MACE-MPA-0 (machine-learned potential) run on tetragonal tantalum selenide (TaSe4) (P4/mcc, tetragonal) finished: volume = 23.0 A^3/atom
rev-vdW-DF2 run on monoclinic aluminum scandium gallium nitride (AlSc2GaN4) (P2/m, monoclinic) finished: volume = 10.2 A^3/atom